Computed values

Crystal, Space group, System, Functional, Remark, ΔE_sub [eV]
ScBS3, "I-4m2, tetragonal", "Be replacing B (Be_B), substituted fraction x = 1/5", MACE-MPA-0 (machine-learned potential), -, -1.46
FeCo3, "P4/mmm, tetragonal", "Ru replacing Co (Ru_Co) (next to 12 Co), substituted fraction x = 1/24", MACE-MPA-0 (machine-learned potential), doubtful: it relaxed to a cell whose proportions differ from the given one's by over 8%, 0.63
orthorhombic La2Ti2O7, "Cmc21, orthorhombic", "Sc replacing Ti (Sc_Ti) (site 2 of 2), substituted fraction x = 1/8", r²SCAN, -, 2.16
Pt6ZnAl, P4/mmm, "Ge substituting for Al, 1 in 4", PET-MAD-S 1.6 (machine-learned potential), -, 1.90
Ag3AsSe4, I-42m, "Cd substituting for Ag (site 1 of 2), 1 in 12", r²SCAN, -, -0.75
TaMoS3Se, P3m1, "Sb substituting for S (site 1 of 3), 1 in 12", rev-vdW-DF2, -, 2.49
Ti2Ag, I4/mmm, "Au substituting for Ag, 1 in 9", LDA, -, -0.89
W2MoSi6, "Fmmm, orthorhombic", "Zr replacing W (Zr_W), substituted fraction x = 1/6", r²SCAN, -, 0.57
InGaAsSb, "R3m, rhombohedral", "Si replacing Ga (Si_Ga), substituted fraction x = 1/7", PET-OMAD-S (machine-learned potential), -, 1.02
Mo4S5Te3, P3m1, "P substituting for S (site 1 of 5), 1 in 20", LDA, doubtful: it includes the strain energy of another functional's geometry, 1.49
Mg2ScGa3O8, Cm, "Ge substituting for Ga (site 3 of 3), 1 in 6", LDA, doubtful: it includes the strain energy of another functional's geometry, 2.03
CdI2-type HfSe2, -, "As replacing Se (As_Se), substituted fraction x = 1/18", MACE-MPA-0+D3(BJ) (machine-learned potential), -, 1.95
Mg3Pb3S5Se, "P3m1, trigonal", "Ga replacing Pb (Ga_Pb) (site 3 of 3), substituted fraction x = 1/12", PET-OMat-S (machine-learned potential), -, 0.61
ScCu2InO4, P-3m1, "Sn substituting for In, under -1% of biaxial strain in the (0001) plane, 1 in 4", r²SCAN, -, 1.29
AuBr, "Fddd, orthorhombic", "Se replacing Br (Se_Br), +2% biaxial strain in the (110) plane, 1/16 doping", PET-OMat-S (machine-learned potential), -, 0.94
TiWAl6, "P4/mmm, tetragonal", "Hf replacing Ti (Hf_Ti), substituted fraction x = 1/4", PBEsol, doubtful: it includes the strain energy of another functional's geometry, 0.21